Computed values

monoclinic Ga₆TeSe₅ in Cm, No. 8, nanosheet, 2 layers; r2SCAN+D3(BJ) (remark: doubtful); energy of cleavage 0.3 J/m2
Ni2SeS in P-6m2, (11-20) surface, 7.1 Å film; PBEsol; work function Φ 4.9 eV
tetragonal Hf₂GaSb₃ in P-4m2, No. 115, V(Sb)⁰ center (8-fold site), 24-atom cell, from the pure elements; PBE (remark: doubtful: it includes the strain energy of another functional's geometry); energy of formation 1.9 eV
tetragonal K₂PdCl₄ in P4/mmm, No. 123, V(Cl)⁰ center, under +0.75% of biaxial strain in the (001) plane, 28-atom cell; LDA; total magnetic moment per cell 0.998 μB; highest spin moment of any atom 0.566 μB
cubic CoS₂(001) slab in Pa-3, No. 205, 8.1 Å film; r2SCAN (remark: doubtful); work function Φ 4.5 eV
alpha-cristobalite SiO₂(001) slab, 8.8 Å film; PBE+D3(BJ) (remark: doubtful: it includes the strain energy of another functional's geometry); E_surf 2.0 J/m2 [measured: SiO2 (amorphous): mean surface energy 0.26 J/m² (296 K, total surface energy (enthalpy), heat of solution)]
orthorhombic ordered In₀.₄Ga₀.₄Al₀.₂As in Imm2, No. 44; PBEsol (remark: without LO-TO splitting); maximum zone-center phonon frequency (no LO-TO splitting) 359 1/cm
Th2S3-type Ti₂O₃(100) slab, 3.9 Å film; PBE; E_vac − E_CBM 4.0 eV